DFT results

According to DFT (PBEsol), gallium-doped Hf0.5Zr0.5O2 in the polar Pca2_1 phase, Ga on 6.25% of cation sites with compensating V_O on 1.56% of O sites ((001) film at 0% biaxial strain, one quasi-random Hf15Zr15Ga2O63 cell, uniform polarization reversal through the tetragonal structure) (remark: the same calculation in r2SCAN+rVV10 missed its lab check; real films switch at far lower fields) has an intrinsic Ec from the steepest slope of the path (forward) of 7.1 MV/cm and a backward-switching intrinsic Ec, from the steepest gradient of the energy–polarization path of 4.7 MV/cm.
At the transition-state theory on r²SCAN+rVV10 level, the reaction Si-O + H2O → Si-OH + H-O of one molecule with one Si-O bond in amorphous carbon-doped silicon oxide (SiCOH) with a methyl/Si molar ratio of two thirds (represented by Si27C18O45H54) (at one 1.61 Å bond picked as typical, with the attacked Si bonded to 4 O, and the leaving O to 2 Si at an angle of 145° to the bond) (remark: not checked against measurements; the glass is a bond-switching model; no tunnelling or back reaction) shows a lg A at 900 °C (prefactor A in s⁻¹, incl. ZPVE contribution) of 11.4.
At the r²SCAN + spin-orbit coupling level, tetragonal AsB2Ir5Mg2 (P4/mbm) (r2SCAN structure) shows a ⟨vF⟩ of 5.28 ×10⁵ m/s.
According to r²SCAN+rVV10, Sn_Se in free-standing monolayer 1T-PtSe2 (remark: not checked against measurements) has a formation energy when neutral (from α-Sn and solid Se) of 1.52 eV.